First-principles data

lanthanum oxynitrate [Pmmn, No. 59] by r2SCAN+D4 -> density ρ 4.70 g/cm^3
SrLiP [P6_3/mmc, No. 194] by LAK -> density ρ 3.10 g/cm^3, E_hull (compound itself excluded from the hull) -65 meV per atom
UAgCaCl6 [P-3, No. 147] by r2SCAN+rVV10 -> density ρ 4.87 g/cm^3, E_hull (compound itself excluded from the hull) 37 meV per atom, atomization energy per atom 4.27 eV/atom
Hg4SeF2 [Fmm2] by r2SCAN+D4 -> density ρ 9.99 g/cm^3, E_hull (compound itself excluded from the hull) 45 meV per atom
OsMnThGe2 [I-4m2, No. 119] by r²SCAN -> density ρ 11.29 g/cm^3, E_hull (compound itself excluded from the hull) 2 meV per atom, atomization energy per atom 5.56 eV/atom, density of states at the Fermi energy 0.33 per eV per atom
Sn2Rb2O3 [R-3m, No. 166] by PBE -> density ρ 4.40 g/cm^3, atomization energy per atom 3.88 eV/atom
theta-alumina by r²SCAN -> density ρ 3.62 g/cm^3, E_hull (compound itself excluded from the hull) 22 meV per atom, atomization energy per atom 6.43 eV/atom; vs experiment: density = 3.56 g/cm³ (θ, monoclinic); Al2O3 (α, R-3c): cohesive energy = 3052 kJ/mol (0 K, from formation enthalpies)
Ca3As4 [P2_1/c, No. 14] by r²SCAN -> density ρ 4.04 g/cm^3, E_hull (compound itself excluded from the hull) 19 meV per atom, atomization energy per atom 3.63 eV/atom
M-type lutetium tantalate [C2/c, No. 15] by r²SCAN -> density ρ 9.82 g/cm^3, E_hull (compound itself excluded from the hull) -60 meV per atom, atomization energy per atom 7.46 eV/atom; vs experiment: LuTaO4 (phase not stated): density = 9.75 g/cm³
Bi4Ni3Hf3 [I-43d, No. 220] by r²SCAN -> density ρ 12.91 g/cm^3, E_hull (compound itself excluded from the hull) 110 meV per atom, atomization energy per atom 4.46 eV/atom
OsMg2LiH5 [I4mm, No. 107] by r²SCAN -> density ρ 5.28 g/cm^3, E_hull (compound itself excluded from the hull) 69 meV per atom, atomization energy per atom 3.07 eV/atom
Na3VO4 [I-42m] by r²SCAN -> density ρ 2.59 g/cm^3, E_hull (compound itself excluded from the hull) 22 meV per atom, atomization energy per atom 4.73 eV/atom; vs experiment: Na3VO4 (cubic): density = 2.722 g/cm³
titanium(III) oxide [C2/m, No. 12] by PBEsol -> density ρ 4.64 g/cm^3, density of states at the Fermi energy 0.52 per eV per atom; vs experiment: Ti2O3 (trigonal, R-3c): density = 4.6 g/cm³
cupric oxide [I4_1/acd, No. 142] by r²SCAN -> density ρ 6.79 g/cm^3, atomization energy per atom 4.06 eV/atom; vs experiment: CuO (C2/c): cohesive energy = 744.8 kJ/mol, or 3.86 eV per atom (298 K); CuO (tenorite, C2/c): density = 6.4 g/cm³
Ni3Fe3Si2 [R3m, No. 160] by r²SCAN -> density ρ 7.50 g/cm^3, E_hull (compound itself excluded from the hull) 49 meV per atom, atomization energy per atom 4.97 eV/atom, density of states at the Fermi energy 0.43 per eV per atom
dichlorine hexoxide [Cc, No. 9] by r2SCAN+D4 -> density ρ 2.20 g/cm^3, E_hull (compound itself excluded from the hull) 225 meV per atom
ZrScGe2 [Pmc2_1, No. 26] by r²SCAN -> density ρ 6.18 g/cm^3, E_hull (compound itself excluded from the hull) 15 meV per atom, atomization energy per atom 5.24 eV/atom, density of states at the Fermi energy 0.38 per eV per atom
tin(II) bromide [C222_1, No. 20] by r2SCAN+rVV10 -> density ρ 4.58 g/cm^3, E_hull (compound itself excluded from the hull) 47 meV per atom, atomization energy per atom 2.93 eV/atom; vs experiment: SnBr2 (Pnma): density = 4.92 g/cm³, cohesive energy = 2.71 eV per atom (heats of formation)
CsInBr3 [P21/c] by r2SCAN+rVV10 -> density ρ 4.00 g/cm^3, E_hull (compound itself excluded from the hull) 43 meV per atom, atomization energy per atom 2.97 eV/atom
Be4Sc3Ge4 [P-3m1, No. 164] by r²SCAN -> density ρ 4.45 g/cm^3, E_hull (compound itself excluded from the hull) 55 meV per atom, atomization energy per atom 4.38 eV/atom, density of states at the Fermi energy 0.34 per eV per atom
LiTi2In [I4/mmm] by r²SCAN -> density ρ 5.08 g/cm^3, atomization energy per atom 3.40 eV/atom, density of states at the Fermi energy 0.81 per eV per atom
NiZr6Sb2 [P-62m, No. 189] by r²SCAN -> density ρ 7.34 g/cm^3, E_hull (compound itself excluded from the hull) -46 meV per atom, atomization energy per atom 5.53 eV/atom, density of states at the Fermi energy 0.73 per eV per atom
Sn4NiMn4 [P6_3/mmc, No. 194] by r²SCAN -> density ρ 7.30 g/cm^3, E_hull (compound itself excluded from the hull) 23 meV per atom, atomization energy per atom 3.48 eV/atom, density of states at the Fermi energy 0.46 per eV per atom
GaAlSb2Se6 [Pmn21] by r2SCAN+D3 -> density ρ 5.21 g/cm^3
SnAgSm [P6_3mc, No. 186] by PBE -> density ρ 8.35 g/cm^3, E_hull (compound itself excluded from the hull) -73 meV per atom, density of states at the Fermi energy 0.16 per eV per atom
SnNiCoLi [F-43m, No. 216] by r²SCAN -> density ρ 7.57 g/cm^3, E_hull (compound itself excluded from the hull) 134 meV per atom, atomization energy per atom 3.66 eV/atom, density of states at the Fermi energy 0.26 per eV per atom
Pb2FeTaO6 [C2/m] by r2SCAN+U -> density ρ 7.90 g/cm^3, E_hull (compound itself excluded from the hull) 28 meV per atom
manganese disulfide [P2_1/c, No. 14] by PBE -> density ρ 4.82 g/cm^3, E_hull (compound itself excluded from the hull) 11 meV per atom, atomization energy per atom 3.91 eV/atom; vs experiment: MnS2 (pyrite, Pa-3): density = 3.4835 g/cm³ (293 K, X-ray lattice constant)
rubidium hexafluoromanganate(IV) [Fm-3m, No. 225] by r2SCAN+U -> density ρ 3.72 g/cm^3; vs experiment: density = 3.7 g/cm³ (cubic, K2PtCl6 type, flotation)
D022 Ni3Ta [I4/mmm, No. 139] by PBE -> density ρ 11.96 g/cm^3, E_hull (compound itself excluded from the hull) -110 meV per atom, atomization energy per atom 5.97 eV/atom, density of states at the Fermi energy 0.39 per eV per atom
BiAlBr4 [P31] by r2SCAN+D4 -> density ρ 4.44 g/cm^3, E_hull (compound itself excluded from the hull) 84 meV per atom
H2S2 [P21] by r2SCAN+D4 -> density ρ 1.69 g/cm^3, E_hull (compound itself excluded from the hull) 60 meV per atom